First-principles data

Crystal	Theory	Remark	Result
amorphous Si1O0.8N0.8 on SiGe3	dielectric-dependent PBE0	a learned potential made the glass; this method failed its lab check	theoretical energy gap of the insulator 6.428 eV
HfO2/Au3Ta interface	r2SCAN meta-GGA	a learned potential made the glass; this method failed a lab check: effective work function on HfO₂	effective work function of the metal on the dielectric 4.386 eV